Calculated properties

rev-vdW-DF2 gives adsorbed CH2CHCHO on Ni(111) a d(C_ads–Ni_surf), shortest of 1.97 Å, a d(O_ads–Ni_surf), shortest of 2.00 Å, a largest C-H bond length inside the adsorbate of 1.10 Å, a maximum C-C bond length within the adsorbate of 1.44 Å and a C–O bond distance in the adsorbate of 1.35 Å.